Computed values

Compound & Space group & Functional & Energy gap Eg of the band structure used, at the HSE06+SOC level [eV] \\
\hline
chalcopyrite SnMgP₂ & - & r2SCAN's bands fitted to HSE06's (with spin-orbit coupling) & 2.12 \\
orthorhombic ordered Cd₀.₂Zn₀.₈Se₀.₈S₀.₂ & Imm2 & r2SCAN's bands fitted to HSE06's (with spin-orbit coupling) & 2.20 \\
hexagonal sodium phosphide & - & r2SCAN's bands fitted to HSE06's (with spin-orbit coupling) & 1.08 \\
HgZnSeS & R3m & r2SCAN's bands fitted to HSE06's (with spin-orbit coupling) & 1.18 \\
orthorhombic ZnHg₂Te₂S & Cmc2₁ & r2SCAN's bands fitted to HSE06's (with spin-orbit coupling) & 0.64 \\
monoclinic LaSb₃S₆ & P2₁/m & r2SCAN's bands fitted to HSE06's (with spin-orbit coupling) & 1.52 \\
tetragonal SnBeCu₂Se₄ & I4̄ & r2SCAN's bands fitted to HSE06's (with spin-orbit coupling) & 1.12 \\
tetragonal Al₂ZnGeN₄ & I4̄2m & r2SCAN's bands fitted to HSE06's (with spin-orbit coupling) & 4.22 \\
tetragonal In₂ZnGeN₄ & I4̄2m & r2SCAN's bands fitted to HSE06's (with spin-orbit coupling) & 1.54 \\
trigonal ordered Mg₀.₅Cd₀.₅Te₀.₅S₀.₅ & P3m1 & r2SCAN's bands fitted to HSE06's (with spin-orbit coupling) & 1.37 \\
monoclinic Hg₃SeF₄ & Cc & r2SCAN's bands fitted to HSE06's (with spin-orbit coupling) & 2.56 \\
CuGaSiSe4 & I-4 & r2SCAN's bands fitted to HSE06's (with spin-orbit coupling) & 2.57 \\